DFT results

AM05 run on monoclinic ZnHg3Cd2Se3Te3 (space group Cm) (remark: doubtful: it includes the strain energy of another functional's geometry) finished: energy of mixing from Cd5ZnSe3Te3 and Hg5ZnSe3Te3 in the Cm structure = -3.327 meV/atom
RPBE run on TiZr, (100) film, about 8 Å thick ({11-20} on the underlying hexagonal axes) finished: calculated band gap = 0.00 eV
PET-OMat-S (machine-learned potential) run on trigonal PtTiS2Se2 (space group P-3m1), gallium substituting for platinum, 1 of 4 replaced (remark: doubtful: it includes the strain energy of another functional's geometry) finished: substitution energy = 0.07 eV
GGA-PBEsol run on TaGe2, (0001) film, about 9 Å thick, with Nb for the outermost Ta finished: mean distance to the nearest neighbour = 2.630 Å, height between the outermost atoms = 6.988 Å, distance from a replaced site to the nearest atom of the rest of the film = 2.563 Å
GGA-PBE run on PtAs2 (space group P-3m1), (11-20) surface, 9.0 Å film finished: work function = 4.76 eV
r²SCAN run on rhombohedral Hf3TiC3N (space group R3m), neutral vacancy on the hafnium sublattice (site 1 of 3), 32 atoms per supercell, pure elements as reference (remark: doubtful: it includes the strain energy of another functional's geometry) finished: defect formation energy = 8.90 eV
GGA-PBEsol run on MnFe3 (space group P4/mmm) finished: lattice constant a = 2.766 Å, lattice constant c = 5.620 Å
GGA-PBE run on orthorhombic CsCNO (space group Pnma), (100) face, t_film = 7.8 Å finished: ionization potential = 5.53 eV
r²SCAN run on monoclinic NbHf3N4 (space group C2/m), (100) face, t_film = 15.5 Å finished: density of states within about 0.2 eV of the Fermi level = 0.404 states/eV per atom
r²SCAN+D3(BJ) run on RbKH2 (space group R-3m), Ba substituting for K, 1 in 7 (remark: doubtful: it includes the strain energy of another functional's geometry) finished: substitution energy = 0.42 eV
GGA-PBEsol run on cuprite (cuprous oxide), fluorine substituting for oxygen, 1 of 8 replaced finished: lattice constant a = 4.291 Å, mean distance from the doped site to its 4 nearest neighbours = 1.999 Å
PBE+D3(BJ) run on trigonal Al4TeSe2S (space group P3m1), tin substituting for aluminum (site 4 of 4), +0.75% biaxial strain in the (0001) plane (indexed on the ordered cell), 6.25% Sn doping finished: calculated widest gap near the Fermi level = 0.444 eV, calculated gap between filled and empty levels = 0.000 eV
HSE06@PBE run on Sb2TeSe2, sheet finished: calculated band gap = 1.14 eV
GGA-PBEsol run on monoclinic Ge4S2SeTe (space group Pm), neutral vacancy on the germanium sublattice (site 1 of 4), supercell of 32 atoms (remark: doubtful: the moment doesn't fit the electron count, so bands are partly filled on this k-mesh) finished: calculated widest gap near the Fermi level = 0.662 eV, calculated gap between filled and empty levels = 0.000 eV
GGA-PBEsol run on monoclinic titanium orthosilicate (space group P2) (remark: doubtful: it includes the strain energy of another functional's geometry) finished: energy of formation = -2.94 eV per atom
GGA-PBE run on trigonal Al2GaSrSi (space group P-3m1), (11-20) face, t_film = 8.4 Å finished: work function = 3.69 eV